C7H4I2Se (P2_1/m), at the lattice parameters of C7H4Br2Se by r2SCAN+D3(BJ)-ATM (remark: doubtful) → electron effective mass m* 1.58 mₑ
C18H12N4 (P-1), +3% biaxial strain in the (001) plane, other dimensions held by r2SCAN+D3(BJ) (remark: doubtful) → electron effective mass m* 1.34 mₑ